DFT (r2SCAN) gives Ba4Pt2ZnCuSb4 (space group Imm2) (-1% uniaxial strain along [001]) a unit cell dimension a of 4.642 angstrom, a lattice constant b of 19.61 angstrom, a unit cell dimension c of 7.899 angstrom, a calculated density of 7.184 g/cm3, an average distance from each atom to its closest neighbor of 2.916 angstrom and a minimum first-shell distance around Sb of 2.623 angstrom.

DFT (r2SCAN) predicts that ordered Cd0.2Hg0.4Zn0.4Se (space group R3m) has a unit cell dimension a of 4.204 angstrom, a unit cell dimension c of 52.09 angstrom, a calculated density of 6.494 g/cm3 and an average distance from each atom to its closest neighbor of 2.550 angstrom.

DFT (r2SCAN) predicts that ordered BeSnP1.5As0.5 (space group C2) (-2.4% biaxial strain in the (001) plane) has a unit cell dimension a of 11.95 angstrom, a lattice constant b of 5.328 angstrom, a unit cell dimension c of 5.522 angstrom, a calculated density of 4.443 g/cm3, an average distance from each atom to its closest neighbor of 2.255 angstrom and a minimum first-shell distance around As of 2.262 angstrom.

DFT (r2SCAN) gives NbWCN (space group Pmn2_1) a unit cell dimension a of 2.927 angstrom, a lattice constant b of 5.720 angstrom, a unit cell dimension c of 5.098 angstrom, a calculated density of 11.78 g/cm3 and an average distance from each atom to its closest neighbor of 2.189 angstrom.

DFT-PBEsol predicts that PdFeOTe (space group P4/nmm) (-0.5% uniaxial strain along [110]) has a unit cell dimension a of 3.862 angstrom, a unit cell dimension c of 8.298 angstrom, a calculated density of 8.209 g/cm3, an average distance from each atom to its closest neighbor of 2.326 angstrom, a minimum first-shell distance around Fe of 1.932 angstrom and a maximum distance from Fe to its first-shell neighbors of 1.932 angstrom.

DFT (r2SCAN) gives ordered Nb0.25Ta0.75 (space group Immm) (at 8 GPa) a unit cell dimension a of 3.259 angstrom, a lattice constant b of 4.620 angstrom, a unit cell dimension c of 9.224 angstrom, a calculated density of 15.20 g/cm3 and an average distance from each atom to its closest neighbor of 2.799 angstrom.

DFT (r2SCAN) predicts that InAl3N3As (space group Pm) has a unit cell dimension a of 5.395 angstrom, a lattice constant b of 3.391 angstrom, a unit cell dimension c of 6.149 angstrom, a calculated density of 4.615 g/cm3, an average distance from each atom to its closest neighbor of 1.982 angstrom and an interaxial angle β in the conventional cell of 90.61 deg.

r2SCAN+D3(BJ) gives ZrP2O6F2 (space group P-3m1) (+3% biaxial strain in the (0001) plane) a unit cell dimension a of 5.624 angstrom, a calculated density of 3.216 g/cm3, an average distance from each atom to its closest neighbor of 1.575 angstrom, a minimum first-shell distance around O of 1.516 angstrom, a maximum distance from O to its first-shell neighbors of 1.516 angstrom and an out-of-plane strain ε⊥ for the (0001) orientation of -6.792 %.